Calculated properties

Compound & Theory & Breaking C-H bond distance at the TS [angstrom] & H-O bond length in the transition state (forming bond) [angstrom] & abs(ν$_{imag}$) at the TS, rigid slab [cm⁻¹] & net Bader charge of the adsorbate at the transition state [e] & ZPE correction to the forward barrier [eV] \\
\hline
cyclo[C(CHC)CHCHCHCHCH]* + O* → cyclo[C(CC)CHCHCHCHCH]* + OH* on Ru(10$\bar{1}$5) & rev-vdW-DF2 & 1.50 & 1.19 & 1466 & -1.63 & -0.15 \\